Calculated properties

Compound; Space group; System; Theory; Remark; Result
monoclinic HfO2; P21/c; Al on Hf's site next to a vacancy of O, on the O site with 4 Hf neighbours at a mean 2.20 Å, net spin 1 μB at charge 0 and 0 μB at charge -1, in a metastable form at charge 0; hybrid DFT (HSE06); "the host also self-traps holes; such values missed their lab check"; emission width at 0 K (hole capture at charge -1) 0.49 eV
4H-silicon carbide; P63mc, No. 186; defect pair of Sc replacing Si and Sc replacing Si, on two quasi-cubic Si lattice sites, total spin moment 0 μB in the 0 charge state and 1 μB in the -1 charge state, a metastable rather than ground state in the -1 charge state; DD-r²SCAN; "the spin is unsure; may be a broken-symmetry spin state; such values missed their lab check"; emission width at 0 K (electron capture at charge 0) 0.41 eV
HZO; Pc, No. 7; N replacing O, at an O site coordinated by 2 Hf and 2 Zr (mean distance 2.19 Å), magnetic moment 0 μB in charge state +7 and 1 μB in charge state +6, metastable configuration in charge state +6; hybrid DFT (HSE06); "it has rearranged away from the named sites; one charge is never the lowest (negative U); an unsure charge correction; a lower structure may be missing; the host also self-traps holes; such values missed their lab check"; emission width at 0 K (hole capture at charge +6) 0.55 eV
alpha-Al2O3; R-3c; interstitial Ta, net spin 1 μB at charge +2 and 2 μB at charge +1; DFT (r2SCAN); "one charge is never the lowest (negative U); such values missed their lab check"; "emission width at 0 K (electron capture at charge +2) 0.74 eV; emission width at 0 K (hole capture at charge +1) 0.74 eV"